DFT results

a-HfO2 (6.7 OH/nm²), reaction O-H* + HfCl4 → O-HfCl3* + HCl at a full inhibitor layer of aniline (bound by aniline + OH* → C6H6N* + H2O; 4.2 per nm²), less one molecule per cell,, surface cell area 1.19 nm², p = 10 Pa | transition-state theory on rev-vdW-DF2//r2SCAN+rVV10 (remark: not checked against measurements; from a constrained structure, not a true saddle; one patch of a glass that a learned potential made; the top may be a constrained point on the way into the layer; with estimated vibrations) | log10 of the reactive sticking probability at 250 °C -3.1
clean TiN(100), reaction [C4H9S]* + CCTBA → [C4H9S]Co2(CO)5(C6H10)* + CO (CCTBA = dicobalt hexacarbonyl tert-butylacetylene) at a full inhibitor layer of butanethiol (bound by BuSH → C4H9S* + ½ H2; 5.6 per nm²), less one molecule per cell,, surface cell area 1.78 nm², p = 10 Pa | transition-state theory on r2SCAN+rVV10 (remark: not checked against measurements; a structure isn't fully relaxed; from a constrained structure, not a true saddle; the reference layer relaxed to a lower form; with estimated vibrations) | log10 of the reactive sticking probability at 250 °C -45.4
bare (110) face of tungsten, reaction [C4H10O3P]H* + MoF6 → [C4H10O3P]MoF5* + HF at a full inhibitor layer of butylphosphonic acid (bound by BuPO3H2 → PC4H10O3* + ½ H2; 5.4 per nm²), surface cell area 1.48 nm², p = 10 Pa | transition-state theory on r2SCAN+rVV10 (remark: not checked against measurements; an unconfirmed saddle; each molecule is taken to wait as the bound ion; its electronic state is in doubt; with estimated vibrations) | log10 of the reactive sticking probability at 400 °C 0.0
clean a-Al2O3 surface, reaction Hf(OtBu)4 → Hf(OtBu)3* + OtBu* (Hf(OtBu)4 = tetrakis(tert-butoxo)hafnium), surface cell area 1.11 nm², p = 10 Pa | transition-state theory on optB88-vdW//r2SCAN+rVV10 (remark: r2SCAN+rVV10 missed its lab check on sticking probabilities; an upper limit; no saddle was found; one patch of a glass that a learned potential made) | log10 of the reactive sticking probability at 250 °C 0.0
bare (110) face of molybdenum, reaction MoCl5 → MoCl4* + Cl* at a full inhibitor layer of (dimethylamino)dimethyl(3,3,3-trifluoropropyl)silane (bound by SiMe2(C2H4CF3)(NMe2) → SiC7H15NF3* + ½ H2; 2.0 per nm²), less one molecule per cell,, surface cell area 1.54 nm², p = 10 Pa | transition-state theory on r2SCAN+rVV10 (remark: not checked against measurements; an upper limit; with estimated vibrations) | log10 of the reactive sticking probability at 400 °C 0.0